{"formula": "NiRu", "sg": "P4/mmm", "xc": "AM05", "calculated band gap [eV]": 0.00}
{"formula": "LaCu2InO4", "sg": "P-1", "case": "Hg substituting for In, 1 in 4", "xc": "DFT-r2SCAN", "lattice constant a [Å]": 3.712, "lattice constant b [Å]": 6.150, "lattice constant c [Å]": 6.033, "mean distance from the doped site to its 6 nearest neighbours [Å]": 2.575, "change in volume per atom [%]": 1.267}
{"formula": "SiC", "sg": "P-6m2", "xc": "DFT-PBEsol", "calculated band gap [eV]": 0.38, "observed": "SiC (α (hexagonal), P63mc): band gap 2.9 eV"}
{"formula": "MgSnGeSiN4", "sg": "P1", "xc": "PBE0@PBE", "calculated band gap [eV]": 3.12}